Within r²SCAN on r²SCAN+rVV10 geometries, a surface Al atom (bonded to 3 N, and to O of the adsorbate; level with the adsorbate-free surface's top heavy atom) beside intact adsorbed HCOOH on pristine AlN (10-10) facet (adsorption density 1.08 nm⁻²) (remark: at best metastable, as a reacted form is lower) is found to have an Al Bader charge (ground state) of 2.42 e and a Bader charge of Al with the core hole (hole charge included) of 2.74 e.
dissociative electron attachment to gas-phase Mg(O2CH)2 forming O2CH⁻ and Mg(O2CH) was studied in ωB97M-V//ωB97X-D3(BJ) (remark: not checked against measurements), where its thermodynamic threshold energy at 0 K equals 2.23 eV.
The reaction SiH4(g) → SiH3* + H* (dissociative adsorption) at the two atoms of one dimer (bare Ge and bare Ge) on Ge0.875Sn0.125 (001) 2x1, clean, fully strained to Ge, in-plane strain −1.9% (2.56 nm² supercell) was studied in RPBE//r²SCAN+rVV10 (remark: not checked against measurements; one random arrangement of the alloy), where its binding energy before reaction (negative if bound) equals 0.18 eV and its ΔE_rxn from the separated reactants to the product equals -0.80 eV.
Cl at the Ir(111)/α-Al2O3(0001) coincidence interface with Al-terminated α-Al2O3 (area per solute 0.77 nm², supercell with 3:1 surface cells, rotation angle 30°, in-plane strains in Al2O3 of -1.1% and -1.1%) was studied in PBEsol (remark: not checked against measurements; an idealized interface, with no sites tried inside the Al2O3; the cell's two interfaces act on each other across the thin layer), where its lowest segregation energy, referenced to a substitutional site in bulk Ir (negative values favour segregation) equals -2.05 eV.
The etch step (*Ge)(*GeH)(*Si)Si(OH) + H2O(g) → (*Ge)(*GeH)Si(OH)2 + *SiH (H2O breaking the Si-Si back bond) on dimer-reconstructed (100) face of Si0.5Ge0.5 with OH bound to each dimer's silicon atom and H to its germanium partner, alternating sides along the row (initial d(Si–O) = 1.66 Å, d(Si–Si) = 2.36 Å, d(Si–Ge) = 2.40 and 2.47 Å at the reacting Si, 2.36 Å bond cleaved, 1.22 nm² supercell) was studied in HSE06-D3(BJ)//r²SCAN+rVV10 (remark: r2SCAN+rVV10 missed its lab check on barriers; one random arrangement of the alloy), where its ΔE‡ relative to the adsorbed reactants equals 1.70 eV, its barrier height relative to the separated reactants equals 1.05 eV and its reverse barrier equals 1.50 eV.
Within scalar-relativistic LDA, the V + Hf system (two neutral atoms in free space) (lowest-energy state found, zero impact parameter, as a function of c.m. collision energy) (remark: not checked against measurements; lacks spin-orbit coupling, which matters here) is found to have a closest-approach distance at 1 eV of 1.578 angstrom, a closest-approach distance at 3 eV of 1.530 angstrom, a closest-approach distance at 10 eV of 1.416 angstrom, a closest-approach distance at 30 eV of 1.254 angstrom and a closest-approach distance at 100 eV of 1.034 angstrom.
A Ga atom (bonded to 4 O; 3.71 Å from the defect) at an O vacancy holding one H (charge -1; as H on metal; the missing O was bonded to 2 In, 1 Ga and 1 Zn; nearest metals In at 1.3 Å, In at 2.1 Å, Ga at 2.3 Å, Zn at 2.7 Å and Ga at 3.4 Å) in amorphous InGaZnO4 generated with a cooling rate of 3 K/ps was studied in HSE06 on r²SCAN geometries (remark: such values missed their lab check; a learned potential made the glass; metals trap two of the electrons, and in HSE06 such forms are almost never as stable as charge +1), where its ⁷¹Ga quadrupole coupling constant (C_Q) equals 24.1 MHz.
Within optB88-vdW//rev-vdW-DF2, adsorbed MoI3 on Mo(110) (remark: the same calculation in rev-vdW-DF2 missed its lab check on binding energies; a bond is so stretched that an adsorbate may be little more than its pieces; some starts fell apart, so it may be short-lived) is found to have a free energy of adsorption with harmonic vibrational contributions at 200 °C and 10 Pa of -5.45 eV, a free energy of adsorption with harmonic vibrational contributions at 300 °C and 10 Pa of -5.15 eV and a free energy of adsorption with harmonic vibrational contributions at 400 °C and 10 Pa of -4.86 eV.
polar orthorhombic (Pca21) ZrO2 with Ge on 9.38% of the cation sites (stress-free, one quasi-random Zr29Ge3O64 cell, single domain, axis 1 the long one and 3 along the polarization as counted from fluorite) was studied in r²SCAN (remark: not checked against measurements; the polar phase is strongly distorted), where its stress-form piezoelectric constant (e33) equals -2.18 C/m2, its stress-form piezoelectric constant (e31) equals -2.28 C/m2, its stress-form piezoelectric constant (e32) equals -2.41 C/m2, its stress-form piezoelectric constant (e15) equals -0.49 C/m2 and its stress-form piezoelectric constant (e24) equals 1.50 C/m2.
Within HSE06-D3(BJ)//r²SCAN+rVV10, the reaction H* → H(g) (desorption of a radical) at a surface As atom on otherwise clean GaAs(001)-β2(2×4) (a neighbouring As bears nothing, the dimer is a top one, 2.55 nm² cell) (remark: not checked against measurements) is found to have an E_desorption of 1.73 eV.
Within ωB97M-V//r²SCAN+rVV10, the reaction O-Hf(OEt)3* → O-HfH(OEt)2* + MeCH=O (β-hydride elimination; following O-H* + Hf(OEt)4 → O-Hf(OEt)3* + EtOH; the grafted Hf is bonded to one O and one OH of the surface) on low-cristobalite SiO2(101) with 4.9 single silanol groups per square nanometre (1.63 nm² supercell) (remark: not checked against measurements; the saddle may be that of another motion) is found to have an activation barrier of 2.01 eV, a backward barrier from the adsorbed products of 0.12 eV and a maximum uphill energy along the full pathway through desorption, from any state to any later one of 2.78 eV.
Within harmonic transition-state theory on RPBE//rev-vdW-DF2, the reaction Al(CH3)2ClF* → Al(CH3)2Cl* + F* on Al-terminated RuAl(100) is found to have a log10 k_fwd (s⁻¹) at 200 °C of 3.2, a log10 k_fwd (s⁻¹) at 300 °C of 4.5, a log10 k_fwd (s⁻¹) at 400 °C of 5.5 and a log₁₀(k_−1/s⁻¹), reverse step, per site with θ = 1 for each reacting adsorbate, T = 300 °C of 8.9.